Q: What does PBEsol give for a (11-20) slab of L11 NiCu (slab thickness = 3.8 Å)?
A: The E_vac − E_F is 4.2 eV.

Task: estimate the PET-OMat-S (machine-learned potential) result for a (1 1 0) slab of intermetallic OsRhAl2 [Fm-3m] (slab thickness = 16.9 Å).
Answer: surface energy per unit area 2.2 J m-2

Q: What does PBEsol give for a (11-20) slab of intermetallic PtCuAl4 [R-3m] (slab thickness = 4.1 Å)?
A: The E_vac − E_F is 4.6 eV.

Task: estimate the r²SCAN result for the (10-10) surface of Zr2TaC3 [P-3m1] (5.6 Å film).
Answer: average DOS within approximately ±0.2 eV of the Fermi level 0.318 states/eV per atom

Task: estimate the PBEsol result for ordered MgCd0.5Zn0.5SO [Pm].
Answer: E_form -1.5 eV per atom

Task: estimate the HSE06 result for vanadium incorporated on the germanium sublattice (site 2 of 3) in ordered Ge1.5Si1.5N4 [Cc] (substituted fraction x = 1/6) (remark: doubtful).
Answer: computed largest gap near E_F 2.354 eV and net spin magnetization integrated over the cell 1 μ_B

Q: What does EAM (force field) give for a (0 1 0) slab of intermetallic NiTi [P21/m] (slab thickness = 11.9 Å)?
A: The surface energy per unit area is 1.6 J m-2.

Task: estimate the PBEsol result for a neutral C_i center in Si3CGe2 [P3m1] (24-atom supercell, referenced to the pure elements).
Answer: formation energy E_f 1.5 eV

Task: estimate the PBEsol result for a (1 1 0) slab of manganese platinum arsenide (MnPtAs) [F-43m] (slab thickness = 10.5 Å).
Answer: average DOS within approximately ±0.2 eV of the Fermi level 0.397 states/eV per atom, degree of spin polarisation around E_F 51.28 % and maximum spin magnetic moment on a single atom 3.790 μ_B

Task: estimate the LDA result for a (1 0 0) slab of ordered FeSe0.5Te0.5 [Pmmn] (slab thickness = 3.9 Å) (remark: doubtful: it includes the strain energy of another functional's geometry).
Answer: surface energy per unit area 0.4 J m-2

Task: estimate the r²SCAN result for a (1 0 1) slab of ThCr2Si2-type BaRh2As2 (slab thickness = 11.5 Å).
Answer: surface energy per unit area 0.8 J m-2

Q: What does HSE06@PBE give for a (1 1 1) slab of Cs2GeCl6 [Fm-3m] (slab thickness = 5.7 Å)?
A: The ionisation energy is 7.5 eV.

Q: What does LDA give for a (0 0 1) slab of ordered Si0.5Ge0.5 [Pmma] (d_slab = 16.5 Å, hydrogen termination)?
A: The conduction band minimum below the vacuum level is 4.0 eV.

Q: What does LAK give for SrCaScVO6 [I-4] (remark: doubtful: it includes the strain energy of another functional's geometry)?
A: The E_form is -3.3 eV per atom.

Q: What does PBE+D3(BJ) give for ordered Sb2S1.5Te1.5 [C2/m]?
A: The volume per atom is 28 A^3/atom.

Task: estimate the rev-vdW-DF2 result for an isolated sheet of ordered W0.5Mo0.5Se2 [Pmma] (1 monolayer) (remark: doubtful: it includes the strain energy of another functional's geometry).
Answer: E_form -0.5 eV per atom

Task: estimate the PBE result for W substituting for Ti in TiCrCo4 [F-43m] (1 in 4).
Answer: unit cell dimension a 6.597 angstrom, mean dopant–neighbour distance over the 16 closest atoms 2.753 angstrom and change in average atomic volume -0.881 %

Q: What does SevenNet-l3i5 (machine-learned potential) give for ordered LiTa0.5Nb0.5O3 [Fm-3m]?
A: The volume per atom is 13 A^3/atom.

Q: What does MS2 give for an isolated sheet of ordered GeSe0.25S0.75?
A: The conduction band minimum below the vacuum level is 3.3 eV.

Task: estimate the AM05 result for TiGeSi [F222].
Answer: computed energy band gap 0.0 eV

Q: What does optB86b-vdW give for the (010) surface of W3GeSi5 [Fmm2] (20.5 Å film)?
A: The average DOS within approximately ±0.2 eV of the Fermi level is 0.373 states/eV per atom.

Q: What does HSE06@PBE give for a neutral Si-on-C antisite (site 1 of 3) in SnSi4C5 [I-4m2] (50-atom cell)?
A: The computed largest gap near E_F is 1.773 eV and the computed E_LUMO − E_HOMO is 1.773 eV.

Task: estimate the LDA result for L10 NiPd.
Answer: computed energy band gap 0.0 eV

Task: estimate the r²SCAN result for a F_C center in HfZr3CN3 [P3m1] (substituted fraction x = 1/4).
Answer: average DOS within approximately ±0.4 eV of the Fermi level 0.253 states/eV per atom